[DFT-LDA] ordered InSe₀.₇₅S₀.₂₅ (space group Cm, #8), freestanding sheet, 1-layer: mean electron mass = 0.19 m_e
[HSE06 hybrid DFT] BiSbTe3, sheet (remark: doubtful): electron affinity = 4.22 eV
[PBE+D3(BJ)] ordered Rb₀.₅K₀.₅H (space group R-3m, #166), (11-20) face, thickness t = 6.2 Å (remark: doubtful: it includes the strain energy of another functional's geometry): surface energy = 0.37 J/m2
[WC] Si7CGe6 (space group R3m), neutral Si vacancy (site 3 of 7), 42-atom cell: density of states within about 0.4 eV of the Fermi level = 0.215 states/eV per atom